hydroxylated hexagonal La2O3(0001), with 10.0 OH per nm², surface O atom (bonded to H and 2 La; accepting an H bond from N; 0.1 Å above the adsorbate-free surface's top heavy atom) beside intact adsorbed aniline, coverage 0.83 per nm² by r²SCAN ΔSCF on r²SCAN+rVV10 geometries (remark: its lab check passed, but had no case like this; one of several forms of this termination; the surface is metastable, as it has a lower form; the substrate's O line converged slowly; a bond of the surface opens) => initial-state part of the O 1s shift (relative to the substrate's own line) 1.02 eV
SiO2(101) (α-cristobalite, single SiOH: 4.9 nm⁻²), O atom (in C12H21O5Ti; bonded to O and C; one of 2 alike) of the adsorbed product of the step O-Ti(C5Me5)(OMe)2* + O3 → O-Ti(OMe)2(C5Me5O3)* (earlier: Ti(C5Me5)(OMe)3 binds at O-H and loses OMe as MeOH), coverage 0.61 per nm² by r²SCAN ΔSCF on r²SCAN+rVV10 geometries (remark: its lab check passed, but had no case like this; the product may have lower forms) => initial-state part of the O 1s shift (relative to the substrate's own line) 1.58 eV